HSE06 on r2SCAN geometries predicts that a Ga atom (neighbours O at 1.82, 1.82 and 1.91 Å; H at 1.58 Å; nearest metal Zn at 2.96 Å; 1.58 Å from the defect) at an O vacancy holding one H (charge +1; as H on metal; the missing O was bonded to 1 In, 2 Ga and 1 Zn; nearest metals Ga at 1.9 Å, Ga at 2.2 Å, In at 2.3 Å, Zn at 2.5 Å and Ga at 3.0 Å) in low-density a-InGaZnO<sub>4</sub> model with ρ = 4.75 g·cm⁻³ (remark: such values missed their lab check; a learned potential made the glass) has a quadrupole coupling C_Q of ⁷¹Ga of 17.6 MHz and a field-gradient asymmetry η of 0.55.
harmonic transition-state theory on optB88-vdW//rev-vdW-DF2 predicts that the reaction Ru(dmbd)(CO)3* → Ru(CH3C(CH)C(CH2)CH3)(CO)3* + H* on Ru(0001) precovered with 7.5 O per nm² (1.59 nm² cell, dmbd: 2,3-dimethylbutadiene) (remark: the same calculation in rev-vdW-DF2 missed its lab check on clean surfaces' barriers; may be too fast, as any rise to the separated fragments isn't counted) has a log10 of the reaction probability per collision from the gas (300 °C, if the layer doesn't block it) of 0.0.
scalar-relativistic r2SCAN gives the isolated neutral Ca–Sr diatomic system (positive sign corresponds to δ+ on Sr, lowest electronic state obtained) a dipole moment (0.25 Å apart) of 3.26 D, a dipole moment (0.3 Å apart) of 3.08 D, a dipole moment (0.35 Å apart) of 1.16 D, a dipole moment (0.4 Å apart) of 1.33 D, a dipole moment (0.45 Å apart) of 1.38 D and a dipole moment (0.5 Å apart) of 1.56 D.
r2SCAN+rVV10 gives the reaction O-H* + MoO2Cl2 → O-MoO2Cl* + HCl at a full inhibitor layer of dichlorodimethylsilane (bound by SiMe2Cl2 + H* → SiC2H6Cl* + HCl; 3.6 per nm²) on amorphous Al<sub>2</sub>O<sub>3</sub> with 7.2 OH/nm² (surface cell area 1.11 nm²) (remark: one patch of a glass that a learned potential made; the slab has a lower form) a reacting H-Cl distance at the transition state of 1.34 Å, a reacting Mo-O distance at the transition state of 1.98 Å, a reacting O-H distance at the transition state of 1.65 Å and a reacting Mo-Cl distance at the transition state of 2.74 Å.
r2SCAN-D4/SMD//B3LYP-D4 with 12 explicit outer waters gives the loss of H⁺ from [Co(C<sub>6</sub>H<sub>5</sub>O<sub>2</sub>)(H<sub>2</sub>O)<sub>4</sub>]⁺ to give [Co(C<sub>6</sub>H<sub>4</sub>O<sub>2</sub>)(H<sub>2</sub>O)<sub>4</sub>] in water (ligand, in any protonation state: catecholate) (remark: the same calculation in ωB97M-V/SMD missed its lab check; the method's mean absolute error on like measurements is 2.6 log units) a pKa at 25 °C of 2.4.
ωB97M-V/C-PCM//B3LYP-D4 gives the aqueous cleavage of the Si-O bond of SiF-O at a corner of the cage Si4O6, whose other corners bear H (a cluster model of SiO2) by water (associative route in pure H₂O, 3 explicit waters in addition to the reactants) (remark: this method missed its lab check) a Gibbs energy of the reactant complex relative to the separated reactants (25 °C) of 22.8 kJ/mol, a Gibbs energy of the first transition state relative to the separated reactants (Si-O forms, 25 °C) of 31.8 kJ/mol, a Gibbs energy of the first intermediate relative to the separated reactants (adduct, 25 °C) of 20.3 kJ/mol, a Gibbs energy of the second transition state relative to the separated reactants (H transfer, 25 °C) of 32.6 kJ/mol, a Gibbs energy of the second intermediate relative to the separated reactants (adduct, 25 °C) of 35.3 kJ/mol and a Gibbs energy of the product complex relative to the separated reactants (25 °C) of -62.9 kJ/mol.
ωB97M-V/C-PCM//B3LYP-D4 gives aqueous-phase OH⁻ attack cleaving the B–O linkage of a BF<sub>2</sub>-OSi(OH)<sub>3</sub> cluster representing borosilicate glass (3 additional explicit H₂O, etchant at 1 mol L⁻¹, associative reaction path) (remark: this method missed its lab check; no saddle was found, so a constrained structure stands in for it) a Gibbs energy of the first transition state relative to the separated reactants (B-O forms and 2 H transfers, 25 °C) of -27.7 kJ/mol and a Gibbs energy of the second transition state relative to the separated reactants (B-O breaks, 25 °C) of -20.0 kJ/mol.
transition-state theory on optB88-vdW//r2SCAN+rVV10 predicts that the reaction [C5H14NSi]* + HfCl4 → Cl* + [C5H14NSi]HfCl3* at a full inhibitor layer of (dimethylamino)trimethylsilane (bound by SiMe3(NMe2) → SiC5H14N* + ½ H2; 2.0 per nm²) on clean (110) surface of tungsten (cell footprint 1.48 nm², gas pressure set to 10 Pa) (remark: not checked against measurements; from a constrained structure, not a true saddle; the top may be a constrained point on the way into the layer; with estimated vibrations) has a log10 of the rate constant of the reaction from the adsorbed state in s⁻¹ (250 °C) of 3.4.